DFT results

Q: What does HSE06+D3(BJ) give for a neutral vacant sulfur site (VS) (3-fold site) in trigonal Bi$_4$As$_2$S$_3$ (P$\bar{3}$m1, No. 164) (supercell of 36 atoms)?
A: The calculated widest gap near the Fermi level is 0.428 eV and the calculated gap between filled and empty levels is 0.290 eV.

Q: What does DFT-LDA give for Pb substituting for Mg in antiperovskite MgCo3C (Pm-3m) (1 in 8)?
A: The spin polarisation near the Fermi level is -15.78 % and the largest spin moment on one atom is 0.236 μB.

Task: estimate the DFT-LDA result for the (11$\bar{2}$0) surface of kotulskite (palladium monotelluride) (P6$_3$/mmc, No. 194) (10.4-Å-thick slab) (remark: doubtful: it includes the strain energy of another functional's geometry).
Answer: surface energy 0.76 J/m2

Q: What does BLYP give for Ta4W5 (P-3m1)?
A: The density of states within about 0.2 eV of the Fermi level is 0.563 states/eV per atom.

Task: estimate the GGA-PBEsol result for Fe2Pd8Ag (C2/m).
Answer: lowest optical phonon at the zone centre (negative if imaginary) 95.84 cm⁻¹

Q: What does GGA-PBEsol give for orthorhombic Cs$_3$AgF$_4$ (Immm, No. 71)?
A: The mean electron effective mass is 0.61 m_e.

Task: estimate the r2SCAN meta-GGA result for the (010) surface of orthorhombic Fe$_{11}$Si (Cmmm, No. 65) (17.7-Å-thick slab).
Answer: density of states within about 0.2 eV of the Fermi level 0.622 states/eV per atom, spin polarisation near the Fermi level -52.54 % and largest spin moment on one atom 3.007 μB

Task: estimate the PET-OMAD-S (machine-learned potential) result for In2AlGa3P4As2 (C2).
Answer: shear modulus (Hill average) 34.36 GPa, Young's modulus (Hill average) 88.54 GPa, highest zone-centre vibration of the computed cell 399.4 cm⁻¹, energy of mixing from InAl2P2As and InGa2P2As in the Imm2 structure -1.116 meV/atom, Poisson's ratio (Hill average) 0.288 and Vickers hardness (empirical estimate) 5.189 GPa